Calculations on Ge3 Y1 in Cmcm, no. 63 (at 2 GPa) with r2SCAN+D3(BJ)-ATM yield a DOS within ~0.2 eV of E_F of 0.279 states/eV per atom.

Calculations on Cu2Cr3SbSe8 in R-3m (spins parallel) with PBEsol yield a largest atomic spin magnetic moment of 2.745 Bohr magnetons, a DOS within ~0.4 eV of E_F of 0.388 states/eV per atom and a spin polarisation in the vicinity of the Fermi level of 38.58 %.

Calculations on Al1 H6 Lu1 in R-3m, no. 166 (at 4 GPa) with optPBE-vdW yield a calculated energy gap of 2.31 eV.

With r2SCAN, we obtain for Ga1 Y3 Zn2 in P-3m1, no. 164 (+2.4% biaxial strain in the (0001) plane) a DOS within ~0.2 eV of E_F of 0.741 states/eV per atom, an E_strain of 12.42 meV per atom and a ⟨σ_∥⟩ (tension positive) of 3.508 GPa.

With PBEsol, we obtain for Cl2 Cr2 O1 Te1 in Pmmn, no. 59 (at 1 GPa) a magnetic moment of 1.08 μ_B/atom.

With HSE12s, we obtain for La3SnN2 in I4/mmm (at 1 GPa) a DOS within ~0.2 eV of E_F of 0.368 states/eV per atom.

Calculations on cubic perovskite TlNiF3 in Pm-3m (-2% biaxial strain in the (110) plane) with PBEsol (remark: doubtful: the result may have an error that comes from the set-up or the analysis) yield a largest atomic spin magnetic moment of 1.541 Bohr magnetons.

With r2SCAN+D3(BJ), we obtain for HfTi2SSe5 in P3m1 a volume per atom of 22.5 Å³ per atom.

Calculations on inverse trirutile Cr2TeO6 (no spin) with PBEsol yield an energy referenced to the state obtained from a ferromagnetic (FM) initial guess of 563.1 meV per Cr atom.

With HSE06+D3(BJ), we obtain for Cl10 H6 Pb4 Si4 in P-1, no. 2 (-1.2% uniaxial strain along [100]) a calculated energy gap of 3.01 eV.

Calculations on Au1 Cu3 S2 in R32, no. 155 with HSE06 yield a calculated direct band gap of 2.022 eV.

With PBEsol, we obtain for Ti2FeIr2PdAl2 in P-4m2 a DOS within ~0.2 eV of E_F of 0.469 states/eV per atom, a spin polarisation in the vicinity of the Fermi level of 30.77 % and a largest atomic spin magnetic moment of 0.715 Bohr magnetons.

Calculations on ordered In0.875Ga0.125Se0.5S0.5 in P3m1, no. 156 (+3% biaxial strain in the (0001) plane, other dimensions held) with GW (G0W0@r2SCAN) yield a calculated energy gap of 1.15 eV.

With rev-vdW-DF2, we obtain for Ge5 Se6 in R-3m, no. 166 a formation energy per atom of -0.23 eV atom⁻¹.

Calculations on B1 Ba1 F5 in Pmn2_1, no. 31 with WC yield a volume per atom of 13.2 Å³ per atom.

With r2SCAN, we obtain for Ag2 Bi1 S4 Sc1 in P2/m, no. 10 an optical absorption threshold at 10 per micron of 2.061 eV, a reflectivity R(λ = 589 nm) of 42.51 %, a refractive index at a wavelength of 589 nm of 4.667, an extinction coefficient κ (λ = 589 nm) of 0.599, a refractive index at a wavelength of 193 nm of 1.469 and an extinction coefficient κ (λ = 193 nm) of 1.629.